Computed values

B3LYP-D3(BJ) predicts that SiH$_3$OH H-bonded to the nitrogen end of N≡C(NH$_2$) has an elongation of the donor bond of 0.982 pm. DFT-r2SCAN predicts that the (015) surface plane of orthorhombic PdAgAu (Imm2) has a specific surface energy of 1.21 J/m^2. DFT-HSE06 gives monoclinic Bi(IO$_3$)$_2$Br (C2) a computed bandgap of 3.68 eV. DFT-PBEsol predicts that rhombohedral PrGaO$_3$ (R-3c) (remark: 4f moments left out) has a net magnetization of 0.00 Bohr magnetons per atom.